Calculated properties

Compound	Case	Theory	Remark	Adsorption energy referenced to half a gas-phase [AlMe2Cl]2 molecule [eV]
dimethylaluminium chloride adsorbed on Si(100)-(2×1) terminated by one H on each dimer atom	non-dissociative adsorption, θ = 0.85 nm⁻²	HSE06-D3//r²SCAN+rVV10	not checked against measurements	-0.03